Computed values

Formula  System  Functional  Remark  Result
Si-terminated fluorite CoSi2(111) / MnP-type NiSi(010) junction  listed from the bottom up, matched at 9:4 surface cells, strained by up to 2.3%, each crystal's close-packed rows turned from the last one's by 14°  PBEsol + Landauer transport  the same calculation in r2SCAN missed its lab check on sharp joins of pure metals; an idealized interface  resistance–area product (RA) 2.25 fΩ m²; mode-averaged reflection probability of electrons injected from the bottom CoSi2 electrode 67.6 %; mean electron reflection probability for incidence from the upper NiSi 52.6 %; area-normalised Landauer conductance, G/A 0.2676 ×10¹⁵ S/m²
the Σ11 (113)[1-10] symmetric tilt grain boundary in fcc Al  -  r²SCAN + Landauer transport  this method missed its lab check  resistance–area product (RA) 0.348 fΩ m²; R̄ 33.4 %; area-normalised Landauer conductance, G/A 0.9584 ×10¹⁵ S/m²
fcc Ir(111) / ≈10 Å melt-quenched a-TaN / fcc Ir(111)  the lowest in energy of 3 small samples, listed from the bottom up, close-packed rows parallel, the two leads aligned  PBEsol + Landauer transport  the same calculation in r2SCAN missed its lab check on sharp joins of pure metals; a learned potential made the glass; the film is partly ordered  resistance–area product (RA) 5.73 fΩ m²; R̄ 91.7 %; area-normalised Landauer conductance, G/A 0.1599 ×10¹⁵ S/m²
Σ9 (221)[1-10] symmetric tilt grain boundary in bcc Mo  -  LAK + Landauer transport  the same calculation in r2SCAN missed its lab check  resistance–area product (RA) 0.943 fΩ m²; R̄ 52.0 %; area-normalised Landauer conductance, G/A 0.5518 ×10¹⁵ S/m²
fcc Rh(111) / Mo-terminated A15 Mo3Si(001) junction  listed from the bottom up, matched at 15:4 surface cells, strained by up to 1.4%, each crystal's close-packed rows turned from the last one's by 14°  LAK + Landauer transport  the same calculation in r2SCAN missed its lab check on sharp joins of pure metals; an idealized interface; may not be converged  resistance–area product (RA) 1.35 fΩ m²; average reflection probability R for electrons incident from the lower Rh side 79.5 %; mean electron reflection probability for incidence from the upper Mo3Si 43.8 %; area-normalised Landauer conductance, G/A 0.4572 ×10¹⁵ S/m²
the Σ53 (6-41)[11-2] symmetric tilt grain boundary in fcc Cu  -  r²SCAN + Landauer transport  this method missed its lab check; may depend on the cell's size  resistance–area product (RA) 0.0961 fΩ m²; R̄ 10.0 %; area-normalised Landauer conductance, G/A 1.043 ×10¹⁵ S/m²
Σ19 (331)[1-10] symmetric tilt grain boundary in CsCl-type IrAl  -  LAK + Landauer transport  the same calculation in r2SCAN missed its lab check on pure metals' clean boundaries; may not be converged  resistance–area product (RA) 9.49 fΩ m²; R̄ 72.8 %; area-normalised Landauer conductance, G/A 0.07671 ×10¹⁵ S/m²
(311) twin boundary of NiSi with the MnP structure  -  PBEsol + Landauer transport  the same calculation in r2SCAN missed its lab check on pure metals' clean boundaries  resistance–area product (RA) 1.86 fΩ m²; R̄ 54.3 %; area-normalised Landauer conductance, G/A 0.2916 ×10¹⁵ S/m²